compound & symmetry & system & functional & remark & formation energy per atom [eV per atom] & observed \\
\hline
Cd3Ga2GeO8 & Cm & - & SevenNet-0 (machine-learned potential) & - & -1.4 & - \\
IrNiGe2 & Pmn21 & - & DFT (PBE) & - & -0.3 & - \\
α-GeTe & - & - & PW91 & doubtful: it includes the strain energy of another functional's geometry & -0.1 & formation enthalpy -32.64 kJ/mol (298 K) \\
Mg3ZnCd2Te6 & Cm & - & PET-OMat-S (machine-learned potential) & - & -0.7 & - \\
LiCuAgTeS3I & P1 & - & r2SCAN meta-GGA & doubtful: it includes the strain energy of another functional's geometry & -0.4 & - \\
HfMo2Nb2C5 & Imm2 & - & LAK & doubtful: it includes the strain energy of another functional's geometry & -0.4 & - \\
SnPbSe2 & - & 2D sheet & MACE-MPA-0 (machine-learned potential) & - & -0.5 & - \\
RbLaO2 & R-3m & - & PBE+D3(BJ) & doubtful: it includes the strain energy of another functional's geometry & -2.7 & - \\